the (21-31) twin grain boundary in WC-structure MoP was studied in RPBE (remark: not checked against measurements), where its grain boundary energy equals 1.418 J/m². the Σ97 (5 5 12)[1-10] symmetric tilt grain boundary in bcc Mo was studied in RPBE (remark: the same calculation in r2SCAN missed its lab check), where its grain boundary energy equals 1.479 J/m². Within r2SCAN, the Σ35 (513)[11-2] symmetric tilt grain boundary in fcc Al (remark: this method missed its lab check) is found to have a grain boundary energy of 0.581 J/m² and an excess volume per area of 0.39 Å. the Σ19 (331)[1-10] symmetric tilt grain boundary in diamond-cubic Si was studied in HSE06 (remark: not checked against measurements), where its grain boundary energy equals 0.335 J/m². the Σ11 (332) symmetrical tilt grain boundary with a [1-10] tilt axis in body-centered cubic tungsten was studied in PBEsol (remark: the same calculation in r2SCAN missed its lab check), where its grain boundary energy equals 2.447 J/m². Within r2SCAN, the Σ49 (853)[-111] symmetric tilt grain boundary in fcc Rh (remark: this method missed its lab check) is found to have a grain boundary energy of 1.425 J/m² and an excess volume per area of 0.27 Å. the Σ29 (730)[001] symmetric tilt grain boundary in fcc Ir was studied in r2SCAN (remark: this method missed its lab check), where its grain boundary energy equals 1.853 J/m² and its excess volume per area equals 0.41 Å. Within RPBE, the Σ51 (117)[1-10] symmetric tilt grain boundary in rock-salt TiN (remark: not checked against measurements) is found to have a grain boundary energy of 1.902 J/m². Within PBEsol, the Σ13 (31-40)[0001] symmetric tilt grain boundary in hcp Ti (remark: the same calculation in r2SCAN missed its lab check; a lower structure may exist; the boundary is a wide layer; the boundary was relaxed in a higher electronic state) is found to have a grain boundary energy of 0.528 J/m². Within RPBE, the asymmetric 27.8° grain boundary (2 -8 7)/(-10 4 1) (Σ13) in L12 Al3Sc (remark: not checked against measurements) is found to have a grain boundary energy of 0.88 J/m². Within PBEsol, the (111) twin boundary in monoclinic HfO2 (remark: not checked against measurements) is found to have a grain boundary energy of 1.006 J/m². Within r2SCAN, the (20-27)[1-210] symmetrical tilt boundary in hexagonal close-packed ruthenium (remark: this method missed its lab check; a lower structure may exist) is found to have a grain boundary energy of 1.654 J/m² and an excess volume per area of 0.18 Å. Within r2SCAN, the (20-23)[1-210] symmetrical tilt boundary in hexagonal close-packed rhenium (remark: this method missed its lab check) is found to have a grain boundary energy of 1.491 J/m² and an excess volume per area of 0.18 Å. Within r2SCAN, the (40-43) twin boundary in WC-type WC (remark: not checked against measurements) is found to have a grain boundary energy of 3.666 J/m² and an excess volume per area of 0.23 Å. the Ag (fcc) symmetric tilt GB (Σ83, plane (735), axis [11-2]) was studied in PBEsol (remark: the same calculation in r2SCAN missed its lab check), where its grain boundary energy equals 0.665 J/m². the Σ9 (114)[1-10] symmetric tilt grain boundary in CsCl-type IrAl was studied in PBEsol (remark: not checked against measurements), where its grain boundary energy equals 1.325 J/m². Within RPBE, the asymmetric 67° grain boundary (-4 7 -1)/(1 -6 13) in C11b MoSi2 (remark: not checked against measurements) is found to have a grain boundary energy of 1.97 J/m². the Σ59 (7-13)[11-2] symmetric tilt grain boundary in diamond-cubic C was studied in PBEsol (remark: not checked against measurements), where its grain boundary energy equals 4.377 J/m². the Σ9 (114)[1-10] STGB in fcc Cu was studied in RPBE (remark: the same calculation in r2SCAN missed its lab check; a lower structure may exist; may depend on the cell's size), where its grain boundary energy equals 0.540 J/m². the Σ41 (540)[001] symmetric tilt grain boundary in CsCl-type RhAl was studied in PBEsol (remark: not checked against measurements; a lower structure may exist), where its grain boundary energy equals 1.302 J/m². Within PBEsol, the (530) symmetric tilt boundary between bcc Fe grains with a Σ17 misorientation about [001] (remark: the same calculation in r2SCAN missed its lab check) is found to have a grain boundary energy of 1.913 J/m². Within PBEsol, the (021) twin boundary in C54 TiSi2 (with a the shortest axis and c the longest) (remark: not checked against measurements) is found to have a grain boundary energy of 1.407 J/m². Within r2SCAN, the Σ17 (530)[001] symmetric tilt grain boundary in C11b WSi2 (remark: not checked against measurements) is found to have a grain boundary energy of 1.792 J/m² and an excess volume per area of 0.20 Å. the beta-Sn [010](701) STGB was studied in RPBE (remark: the same calculation in r2SCAN missed its lab check; may depend on the cell's size; the boundary is a wide layer; sensitive to the k-points), where its grain boundary energy equals 0.183 J/m².